HgSiN2 [I-42d] | PBEsol | VRH shear modulus G 82.66 GPa | Young's modulus (Voigt–Reuss–Hill average) 216.0 GPa | c11 276.3 GPa | c12 139.3 GPa | c13 150.3 GPa
Ti5Fe [P4/mmm] | MACE-MPA-0 (machine-learned potential) | VRH shear modulus G 45.76 GPa | Young's modulus (Voigt–Reuss–Hill average) 124.0 GPa | c11 217.0 GPa | c12 91.25 GPa | c13 120.0 GPa | c33 182.2 GPa
TiSnS2Se2 [P-3m1] | rev-vdW-DF2 | VRH shear modulus G 19.42 GPa | Young's modulus (Voigt–Reuss–Hill average) 49.27 GPa | c11 112.5 GPa | c12 28.70 GPa | c13 13.89 GPa | c33 35.25 GPa
Sn2Ge7Si [Cm] | MACE-MPA-0 (machine-learned potential) | VRH shear modulus G 29.96 GPa | Young's modulus (Voigt–Reuss–Hill average) 77.54 GPa | Poisson's ratio (Voigt–Reuss–Hill average) 0.294 | Vickers hardness HV from an empirical formula 4.525 GPa | longitudinal sound speed in the polycrystalline material 4.476 km s⁻¹ | shear sound speed (polycrystalline) 2.418 km s⁻¹
SrNi2P2 [I4/mmm] | SevenNet-0 (machine-learned potential) | VRH shear modulus G 25.53 GPa | Young's modulus (Voigt–Reuss–Hill average) 68.08 GPa | c11 134.2 GPa | c12 41.68 GPa | c13 57.06 GPa | c33 66.55 GPa
Ca6Se4S [C2] | MACE-MPA-0+D3(BJ) (machine-learned potential) | VRH shear modulus G 30.42 GPa | Young's modulus (Voigt–Reuss–Hill average) 74.87 GPa | frequency of the highest optical mode at Γ in the computed cell 215.8 cm^-1 | ΔE_mix vs. C2/m Ca6S5 and C2/m Ca6Se5 9.579 meV atom⁻¹ | Poisson's ratio (Voigt–Reuss–Hill average) 0.231 | longitudinal sound speed in the polycrystalline material 5.096 km s⁻¹
Sc3AuO6 [P-1] | MACE-MPA-0 (machine-learned potential) | VRH shear modulus G 61.22 GPa | Young's modulus (Voigt–Reuss–Hill average) 159.6 GPa | Poisson's ratio (Voigt–Reuss–Hill average) 0.304 | longitudinal sound speed in the polycrystalline material 6.027 km s⁻¹ | shear sound speed (polycrystalline) 3.200 km s⁻¹ | Debye temperature from elastic wave velocities 466.6 K
Hf2WC3 [P-3m1] | PET-OMat-S (machine-learned potential) | VRH shear modulus G 185.0 GPa | Young's modulus (Voigt–Reuss–Hill average) 452.7 GPa | c11 506.5 GPa | c12 144.8 GPa | c13 166.0 GPa | c33 488.0 GPa
MgHg2ZnSe4 [P-42m] | PBEsol | VRH shear modulus G 16.97 GPa | Young's modulus (Voigt–Reuss–Hill average) 46.00 GPa | c11 67.82 GPa | c12 47.01 GPa | c13 46.17 GPa
Sc3Se2S [Cmcm] | SevenNet-l3i5 (machine-learned potential) | VRH shear modulus G 35.69 GPa | Young's modulus (Voigt–Reuss–Hill average) 93.88 GPa | frequency of the highest optical mode at Γ in the computed cell 282.5 cm^-1 | ΔE_mix vs. P63/mmc ScS and P63/mmc ScSe -6.020 meV atom⁻¹ | Poisson's ratio (Voigt–Reuss–Hill average) 0.315 | longitudinal sound speed in the polycrystalline material 5.410 km s⁻¹
Ir2RhCu [I-4m2] | SevenNet-0 (machine-learned potential) | VRH shear modulus G 55.88 GPa | Young's modulus (Voigt–Reuss–Hill average) 157.0 GPa | c11 326.9 GPa | c12 246.0 GPa | c13 255.7 GPa | c33 308.7 GPa
W5VN6 [P-6m2] | MACE-MPA-0 (machine-learned potential) | VRH shear modulus G 197.3 GPa | Young's modulus (Voigt–Reuss–Hill average) 516.2 GPa | c11 754.8 GPa | c12 387.1 GPa | c13 233.6 GPa | c33 826.2 GPa
Sm2Ag2ZnHgGa4 [C222] | PET-OMat-S (machine-learned potential) | VRH shear modulus G 30.13 GPa | Young's modulus (Voigt–Reuss–Hill average) 79.53 GPa | Poisson's ratio (Voigt–Reuss–Hill average) 0.320 | longitudinal sound speed in the polycrystalline material 3.639 km s⁻¹ | shear sound speed (polycrystalline) 1.873 km s⁻¹ | Debye temperature from elastic wave velocities 228.1 K
Si4GeSn3 [Cm] | SevenNet-l3i5 (machine-learned potential) | VRH shear modulus G 25.83 GPa | Young's modulus (Voigt–Reuss–Hill average) 68.23 GPa | Poisson's ratio (Voigt–Reuss–Hill average) 0.321 | Vickers hardness HV from an empirical formula 3.900 GPa | longitudinal sound speed in the polycrystalline material 4.752 km s⁻¹ | shear sound speed (polycrystalline) 2.441 km s⁻¹
Zr2CN4 [P-3m1] | MACE-MPA-0 (machine-learned potential) | VRH shear modulus G 39.20 GPa | Young's modulus (Voigt–Reuss–Hill average) 106.6 GPa | c11 196.4 GPa | c12 115.3 GPa | c13 83.12 GPa | c33 187.1 GPa
Ca2YMg3 [P4/mmm] | PET-MAD-S 1.6 (machine-learned potential) | VRH shear modulus G 16.14 GPa | Young's modulus (Voigt–Reuss–Hill average) 40.80 GPa | c11 38.69 GPa | c12 24.39 GPa | c13 24.18 GPa | c33 36.34 GPa
Nb3Ru4Al [Cmmm] | SevenNet-0 (machine-learned potential) (remark: doubtful: it relaxed to a cell whose proportions differ from the given one's by over 8%) | VRH shear modulus G 34.16 GPa | Young's modulus (Voigt–Reuss–Hill average) 97.54 GPa | Poisson's ratio (Voigt–Reuss–Hill average) 0.427 | longitudinal sound speed in the polycrystalline material 5.307 km s⁻¹ | shear sound speed (polycrystalline) 1.888 km s⁻¹ | Debye temperature from elastic wave velocities 256.9 K
Mg2CdZnSe4 [P-4m2] | PET-OMat-S+D3(BJ) (machine-learned potential) | VRH shear modulus G 16.92 GPa | Young's modulus (Voigt–Reuss–Hill average) 45.81 GPa | c11 80.89 GPa | c12 30.13 GPa | c13 45.65 GPa | c33 66.23 GPa
Hf2Au3Cu [P4mm] | MACE-MPA-0 (machine-learned potential) | VRH shear modulus G 24.91 GPa | Young's modulus (Voigt–Reuss–Hill average) 70.86 GPa | c11 153.2 GPa | c12 152.5 GPa | c13 125.0 GPa | c33 287.7 GPa
Sc4Al2CN [P-3m1] | PET-MAD-S 1.6 (machine-learned potential) | VRH shear modulus G 61.05 GPa | Young's modulus (Voigt–Reuss–Hill average) 148.9 GPa | c11 170.4 GPa | c12 54.24 GPa | c13 35.78 GPa | c33 205.7 GPa
In4PSb3 [P-4m2] | PBEsol | VRH shear modulus G 21.60 GPa | Young's modulus (Voigt–Reuss–Hill average) 56.21 GPa | c11 79.47 GPa | c12 25.29 GPa | c13 37.29 GPa | c33 66.24 GPa
KAgHfF6 [P312] | PBEsol | VRH shear modulus G 7.72 GPa | Young's modulus (Voigt–Reuss–Hill average) 20.72 GPa | c11 42.44 GPa | c12 29.35 GPa | c13 15.79 GPa
Li2ThBr6 [P-31m] | rVV10 | VRH shear modulus G 8.40 GPa | Young's modulus (Voigt–Reuss–Hill average) 21.72 GPa | c11 36.76 GPa | c12 13.12 GPa | c13 8.70 GPa
K3RbBr4 [Cmmm] | PET-MAD-S 1.6+D3(BJ) (machine-learned potential) | VRH shear modulus G 8.98 GPa | Young's modulus (Voigt–Reuss–Hill average) 22.49 GPa | Poisson's ratio (Voigt–Reuss–Hill average) 0.253 | longitudinal sound speed in the polycrystalline material 3.018 km s⁻¹ | shear sound speed (polycrystalline) 1.736 km s⁻¹ | Debye temperature from elastic wave velocities 173.2 K